Computed values

r2SCAN, with a whole hole run on V2Cr4Ga3N3 [Cmcm], element: N, hole: whole (remark: may be 1 to 2 eV off in a magnet with no gap) finished: first-inflection energy of the nitrogen K absorption edge with a full 1s core hole = 397.6 eV, position of the lowest-energy peak in the nitrogen K-edge X-ray absorption spectrum calculated with a full 1s core hole = 399.6 eV, N K-edge XANES main peak position with a full core hole = 399.6 eV